{"formula": "BaSbAsO6", "sg": "P312", "case": "at a pressure of 4 GPa", "xc": "DFT-PBEsol", "remark": "without LO-TO splitting", "highest zone-center phonon [cm⁻¹]": 697}